Pb3GeSSe2Te, ultrathin sheet, +1.5% uniaxial strain along the shortest lattice vector; GLLB-SC; average electron effective mass 0.16 m_0
Al3In2B3N8 [No. 6]; DFT-PBEsol; volume per atom 10 Å^3/atom
PbSe, ultrathin sheet; PW91; electron affinity χ 3.3 eV
NiMnP2S6, ultrathin sheet, +2% uniaxial strain along the shortest lattice vector; DFT-PBE; maximum local spin moment 4.303 μ_B; strain energy 2.320 meV atom⁻¹; uniaxial stress (tension positive) 1.245 N/m
beta-Si3N4 [P63/m]; DFT-PBE; calculated energy gap 4.2 eV [measured: Si3N4 (amorphous): band gap 5.0 eV (stoichiometric)]
HfZrTiSiO8 [I-4m2], -1% biaxial strain in the (110) plane; DFT-PBE; direction-averaged hole mass mh (harmonic mean) 4.748 m_0; strain energy 2.312 meV atom⁻¹; average in-plane stress (tensile positive) -2.969 GPa
WV2 [Fd-3m]; DFT-PBE; volume per atom 14 Å^3/atom
ZrO2 [P42/nmc]; DFT-r2SCAN; frequency of the lowest Γ-point optical mode (negative values denote imaginary frequencies) 105.1 cm^-1
Pt2GeSi [Pmn21], +1% biaxial strain in the (010) plane; SevenNet-l3i5 (machine-learned potential); strain energy 1.189 meV atom⁻¹; average in-plane stress (tensile positive) 1.198 GPa
GaSr2PN4 [No. 99]; PET-OMat-S (machine-learned potential) (remark: without LO-TO splitting); highest-frequency Γ mode without LO–TO splitting 974 cm^-1
face-centered cubic Ba; DFT-PBEsol; C44 10.65 GPa; Poisson's ratio (Hill) 0.268 [measured: Ba (A2, Im-3m): Poisson's ratio 0.28 (298 K)]
BiSnMn6 [No. 187]; DFT-PBEsol; magnetization M 1.3 μ_B/atom